NbHfSc2Si2 [P-4m2, no. 115]; r²SCAN (remark: the magnetic order is undecided); site magnetic moment (max.) 0.08 μB; magnetization 0.03 T; spin polarization ratio at the Fermi energy (absolute value) 20 %; E(lowest non-FM order) − E(FM) 1 meV per magnetic atom